First-principles data

## hexagonal NiTa3S6 (P6_322, no. 182), (10-11) face, S-terminated, with Ta, S, S, Ta, S, S, Ta, S and Ni beneath
DFT (r2SCAN) results
workfunction: 4.67 eV